Simulation summary

Compound; Symmetry; Theory; Shear modulus [GPa]; Young's modulus [GPa]; Poisson ratio; Density [g/cm³]; Hydrostatic bulk modulus [GPa]; Universal anisotropy index; expt.
tetragonal Ag2SO4; I-42m; DFT-r2SCAN; 10.9; 30.5; 0.39; 4.90; 35.2; 2.6; Ag2SO4 (Fddd): density 5.45 g/cm³ (302 K)
monoclinic Sn2AgSbTe4; P2/m; r2SCAN+rVV10; 21.7; 57.2; 0.32; 6.88; 52.0; 1.7; -
monoclinic KCsTe5; Cm; r2SCAN+rVV10; 8.6; 22.1; 0.29; 4.87; 17.1; 1.9; -
tetragonal ZnHfSc; I4mm; DFT-r2SCAN; 50.6; 128; 0.27; 8.05; 91.2; 1.1; -